DFT results

| Compound | Space group | Method | Remark | Enthalpy of formation [eV/atom] |
|---|---|---|---|---|
| Al2Cu2Pt3 | R3m, no. 160 | r2SCAN+SOC | doubtful: it includes the strain energy of another functional's geometry | -0.34 |